At the DFT (LDA) level, CoCdSb2S2 [Pm] shows a lattice constant a of 5.159 Å, a lattice parameter b of 3.723 Å and a c of 6.201 Å.

According to DFT (r2SCAN), the (010) face of nisbite (NiSb2) (6.3 Å thick film) has a mean distance to the closest neighbouring atom of 2.496 Å, a film thickness measured between the outermost atomic centers of 4.706 Å and a shortest interatomic distance of 2.491 Å.